crystal  space group  system  functional  result
cubic Pb4 Se1 Te3  Pm-3m  ε_[110] = -2%, uniaxial  GFN1-xTB (tight binding)  energy relative to the unstrained cell 1.892 meV/atom; uniaxial stress, positive in tension -1.018 GPa
WMo3Si8  C2/m  -  DFT (r2SCAN)  computed band gap 0.0 eV
tetragonal Fe5 Ni2 Pt3  P4/mmm  at 2.5 GPa  DFT (PBEsol)  volume 12 Å³/atom
tetragonal Ca2 O6 Ti1 Zr1  P4/mmm  -  DFT (r2SCAN)  mean electron effective mass 0.64 m_e